First-principles data

Task: estimate the r2SCAN on HSE06 geometries result for the V_O defect in α-alumina [#167] (charge -1, spin 1/2, about C1 symmetry, nucleus: Al with 5 O at 1.89 to 2.04 Å, with the most spin) (remark: this charge is never the stable one; the isotropic part lacks core polarization).
Answer: isotropic ²⁷Al hyperfine coupling a 714 MHz and axial ²⁷Al hyperfine coupling b (A∥ = a + 2b) 22.5 MHz

Task: estimate the HSE06 hybrid DFT result for a vacancy of Al next to interstitial H in wurtzite AlN [P63mc] (charge -1, spin 1/2, about Cs symmetry, nucleus: Al with 4 N at 1.89 to 1.91 Å, 2.8 Å from the atom with the most spin) (remark: the isotropic part lacks core polarization).
Answer: isotropic ²⁷Al hyperfine coupling a 3.59 MHz and axial ²⁷Al hyperfine coupling b (A∥ = a + 2b) 0.36 MHz